Calculated properties

crystal, functional, remark, result
PdGe on GaN(10-10), r²SCAN with HSE06 band edges, this method failed its lab check, electron injection barrier 1.35 eV; hole injection barrier 1.80 eV
Ga (010) on top of NaTaO3 (001) (orthorhombic perovskite type), r²SCAN+rVV10 with HSE06 band edges, -, electron injection barrier -0.04 eV